Calculated properties

Q: What does PBEsol give for Nb2Mo3W3 in R-3m (2 + 2 superlattice)?
A: The formation energy is -0.07 eV per atom.

Q: What does PBEsol give for trigonal TiWC in P3m1?
A: The formation energy is -0.51 eV per atom.

Task: estimate the PBEsol result for NaAgCl2 in Pmmn (2 + 2 superlattice).
Answer: formation energy -1.13 eV per atom

Q: What does PBEsol give for cristobalite-type boron orthophosphate in I-4?
A: The formation energy is -2.42 eV per atom.

Task: estimate the LAK result for monoclinic TiPtSiGe in Pm (superlattice with a 1 + 1 repeat).
Answer: formation energy -0.48 eV per atom

Q: What does LDA+SOC give for a freestanding sheet of Cd2AsBr (remark: doubtful: it includes the strain energy of another functional's geometry)?
A: The formation energy is -0.27 eV per atom.

Task: estimate the PBE+D3(BJ) result for monoclinic NbWS2Se2 in Pm (superlattice with a 2 + 2 repeat).
Answer: formation energy -0.87 eV per atom

Task: estimate the r²SCAN result for HfNbO4 in P21 (remark: doubtful: it includes the strain energy of another functional's geometry).
Answer: formation energy -3.24 eV per atom

Task: estimate the MS2 result for orthorhombic Li4Hf2TaV in Pmm2 (superlattice with a 1 + 1 repeat) (remark: doubtful: it includes the strain energy of another functional's geometry).
Answer: formation energy 0.43 eV per atom

Task: estimate the PBEsol result for monoclinic PdPtGeSi in Pm (superlattice with a 1 + 1 repeat).
Answer: formation energy -0.61 eV per atom

Task: estimate the PET-OMat-S (machine-learned potential) result for monoclinic AgCuIn2Se2S2 in C2 (superlattice with a 1 + 1 repeat).
Answer: formation energy -0.44 eV per atom

Task: estimate the rev-vdW-DF2 result for a sheet of Ti2Te2P.
Answer: formation energy -0.90 eV per atom